Crystal & Case & Functional & Surface energy [J/m²] \\
\hline
half-Heusler TaCoSn(110) surface & nonmagnetic calculation & r2SCAN+rVV10 & 2.71 \\